{"compound": "Mn₂TiO₅", "space_group": "Cmcm", "method": "r²SCAN+U", "mean atomic volume [Å³/atom]": 11.5}
{"compound": "GdPd", "space_group": "Pm-3m", "method": "r2SCAN", "crystal density [g/cm³]": 9.98, "ΔE vs. competing phases [meV atom⁻¹]": 49, "energy of cohesion [eV per atom]": 4.86, "density of states at the Fermi energy [per eV per atom]": 0.63}
{"compound": "Fr₃SnBr₅", "space_group": "P4/mmm", "method": "r²SCAN+rVV10", "mean atomic volume [Å³/atom]": 46.2}
{"compound": "FeCuSb", "space_group": "P4/nmm", "method": "PBE", "mean atomic volume [Å³/atom]": 16.1}
{"compound": "LiAgCuO₂", "space_group": "C2/m", "method": "r2SCAN", "largest local moment [Bohr magnetons]": 0.63, "magnetisation μ_0M [T]": 0.00, "magnetic energy difference ΔE = E_other − E_FM (lowest-energy other order) [meV per magnetic atom]": -10}
{"compound": "La3Ni4Zn4", "space_group": "Immm", "method": "PBE", "crystal density [g/cm³]": 7.32, "ΔE vs. competing phases [meV atom⁻¹]": 28, "energy of cohesion [eV per atom]": 3.65, "density of states at the Fermi energy [per eV per atom]": 0.60}
{"compound": "Li₂Ca₄Si₂O", "space_group": "I4/mmm", "method": "r2SCAN", "mean atomic volume [Å³/atom]": 19.4}
{"compound": "Y2WOs3", "space_group": "P63/mmc", "method": "PBE", "formation energy [eV per atom]": -0.26}
{"compound": "Na₂Mn₂OSe₂", "space_group": "I4/mmm", "system": "transition: Néel", "method": "r²SCAN+rVV10 fit to orders, Monte Carlo", "T_N from exchange constants fitted to spin-configuration energies [K]": 180}
{"compound": "TiICl2", "space_group": "C2/m", "system": "bands: r2scan, kelvin: 600", "method": "r²SCAN+DMFT on the frontier bands at 600 K, paramagnetic", "band gap in the paramagnetic state (frontier-band DMFT) [eV]": 2.4, "long-time local moment m_z (frontier-band DMFT, PM phase) [Bohr magnetons]": 1}
{"compound": "MgSiH₂F₈", "space_group": "P-1", "method": "evGW0 from r²SCAN", "evGW0 direct band gap [eV]": 14.29}
{"compound": "TiN", "method": "PBEsol, harmonic", "lowest non-acoustic phonon frequency at Γ using the PBEsol functional (negative values denote imaginary modes) [cm⁻¹]": 535, "highest Γ-point phonon frequency without LO-TO splitting (PBEsol) [cm⁻¹]": 535, "min ω_ph(q) over cell-doubling q (PBEsol, < 0 if imaginary) [cm⁻¹]": 198, "GGA-PBEsol frequency of the leading phonon instability (negative, 0 if absent) [cm⁻¹]": 0, "highest phonon frequency calculated with PBEsol [cm⁻¹]": 606, "PBEsol mean phonon frequency ⟨ω⟩ [cm⁻¹]": 400}
{"compound": "NaTiCl₅", "space_group": "P1", "system": "spin polarisation off", "method": "r²SCAN+U", "calculated minimum vertical gap between the valence and conduction bands [eV]": 2.65}
{"compound": "Na2BeO2", "space_group": "Ibam", "system": "temperature: 1200", "method": "PET-MAD, by classical dynamics at 300 K", "linear expansion coefficient α at room temperature from uMLIP molecular dynamics [×10⁻⁶ K⁻¹]": 25.4}
{"compound": "CsLuGeO4", "space_group": "Pnma", "method": "HSEsol", "calculated band gap [eV]": 5.12}
{"compound": "Na₂ScSbS₄", "space_group": "P2/m", "method": "r2SCAN", "mean atomic volume [Å³/atom]": 21.6}
{"compound": "Sr(OH)₂·H₂O", "space_group": "Cm", "method": "r²SCAN+rVV10", "smallest principal value of the conduction-band effective mass tensor [m_0]": 0.47, "largest principal value of the conduction-band effective mass tensor [m_0]": 0.50, "m*_DOS,e [m_0]": 0.48, "energy separation to the next conduction band at the CBM [eV]": 3.52, "minimum interband spacing to the next-higher band over near-edge electron states [eV]": 3.35, "m_h* along the lightest direction [m_0]": 4.95}
{"compound": "ScHfFe4", "space_group": "F-43m", "method": "r2SCAN", "mean atomic volume [Å³/atom]": 14.5}
{"compound": "Pb₃WO₆", "space_group": "P2₁/c", "method": "HSE06", "calculated band gap [eV]": 2.62}
{"compound": "ZrCo₂Si₅", "space_group": "Cmmm", "method": "PBE", "largest local moment [Bohr magnetons]": 0.50, "magnetisation μ_0M [T]": 0.05, "absolute value of the spin polarization at E_F [%]": 26, "magnetic energy difference ΔE = E_other − E_FM (lowest-energy other order) [meV per magnetic atom]": 0.0}
{"compound": "LiEu2GaSn2", "space_group": "P3m1", "method": "r²SCAN+rVV10", "remark": "the magnetic order is undecided", "largest local moment [Bohr magnetons]": 6.85, "magnetisation μ_0M [T]": 1.07, "absolute value of the spin polarization at E_F [%]": 74, "magnetic energy difference ΔE = E_other − E_FM (lowest-energy other order) [meV per magnetic atom]": 1}
{"compound": "AuTe₂I", "space_group": "Pmma", "method": "r²SCAN+rVV10", "formation energy [eV per atom]": -0.12}
{"compound": "Ca₂BC₂N₂(CN)", "space_group": "P1", "method": "r²SCAN+rVV10", "crystal density [g/cm³]": 2.04, "energy of cohesion [eV per atom]": 5.75}
{"compound": "MnP4", "space_group": "C2/c", "method": "r²SCAN+rVV10", "crystal density [g/cm³]": 4.00, "ΔE vs. competing phases [meV atom⁻¹]": 27, "energy of cohesion [eV per atom]": 3.88, "density of states at the Fermi energy [per eV per atom]": 0.02, "experimental value": "MnP4 (monoclinic 8-layer (8L), C2/c): density = 4.082 g/cm³ (298 K, X-ray density)"}